Computed values

Q: What does r2SCAN give for La2SnF8 (R-3m)?
A: The density ρ is 5.69 g/cm^3, the energy above the lowest-energy combination of other phases is 67 meV/atom and the crystal binding energy relative to isolated atoms is 5.52 eV per atom.

Task: estimate the r2SCAN result for SrCuZnGaS4 (I-4).
Answer: density ρ 4.14 g/cm^3, energy above the lowest-energy combination of other phases 96 meV/atom and crystal binding energy relative to isolated atoms 3.85 eV per atom

Task: estimate the r2SCAN+rVV10 result for spinel Y2ZnSe4.
Answer: density ρ 5.00 g/cm^3, energy above the lowest-energy combination of other phases 47 meV/atom and crystal binding energy relative to isolated atoms 4.78 eV per atom

Task: estimate the r2SCAN result for VMo2B4 (No. 71).
Answer: density ρ 7.34 g/cm^3, energy above the lowest-energy combination of other phases 24 meV/atom, crystal binding energy relative to isolated atoms 6.42 eV per atom and density of states at the Fermi level 0.34 per eV per atom